First-principles data

According to r2SCAN, a Zn atom (bonded to 4 O; 2.94 Å from the defect) at interstitial H (charge +1; as a hydroxyl; nearest metals Zn at 2.5 Å, Zn at 2.6 Å, In at 2.8 Å, Zn at 2.8 Å and Zn at 2.9 Å) in amorphous In-Ga-Zn oxide (In:Ga:Zn = 1:1:2) (remark: such values missed their lab check; a learned potential made the glass) has an electric quadrupole interaction constant C_Q(⁶⁷Zn) of -17.4 MHz and an EFG asymmetry parameter η of 0.48.
According to LAK, Sc3Ni2Si3 (Cmcm) (r2SCAN structure, axes a < b < c) has a Sharvin conductance per unit area through the (111) plane of 0.293 ×10¹⁵ S/m².